| crystal | system | method | remark | result |
|---|---|---|---|---|
| a free-standing (001) film of 6 cation layers cut from polar orthorhombic (Pca21) Hf0.5Zr0.5O2 | polar axis c, Hf and Zr in alternate planes, with 2 × (O replaced by NH) on each face per 26 Å² cell, faces named by its polarization as cut | r2SCAN+rVV10 | not checked against measurements | energy of the crystal that it was cut from relative to the bulk monoclinic (P21/c) phase 39.3 meV per cation |
| Ti(CH3)2/TiSi2(021) adsorption system (C49 phase, Si outermost layer, axes ordered a < c < b) | - | rev-vdW-DF2 | this method missed its lab check; a bond is so stretched that an adsorbate may be little more than its pieces | formation energy (against Ti(s), CH4(g) and H2(g)) 0.03 eV |
| wet chemical oxidation of the Si-Si bond of SiH2F-SiH3 (Si cluster model) with aqueous H2O2 | 3 additional explicit water molecules, 1 M etchant, stepwise oxidation | r2SCAN-D4/SMD//B3LYP-D4 | this method missed its lab check | Gibbs energy of the reactant complex relative to the separated reactants (25 °C) 22.3 kJ/mol; Gibbs energy of the first transition state relative to the separated reactants (Si-O forms and 2 H transfers, 25 °C) 34.0 kJ/mol; Gibbs energy of the intermediate relative to the separated reactants (adduct, 25 °C) 30.2 kJ/mol; Gibbs energy of the second transition state relative to the separated reactants (2 Si-O bonds form, Si-Si breaks, O-O breaks and 2 H transfers, 25 °C) 38.5 kJ/mol; Gibbs energy of the product complex relative to the separated reactants (25 °C) -499.8 kJ/mol |
| TiN(001)/a-Ta2O5/TiN(001) (+5.2 O/nm²) | O atom (bonded to 2 Ta at 1.86 to 1.92 Å with an angle of 154°; 4.0 Å into the amorphous Ta2O5 from the electrode's outer plane) in a stack | r2SCAN ΔSCF | atoms' shifts narrowly missed their lab check; one small model of the interface; the shift's zero is unsure by a few tenths of an eV | core-level O 1s binding-energy shift (relative to the mean line 3 to 5.5 Å from the metal in the amorphous Ta2O5) -0.04 eV |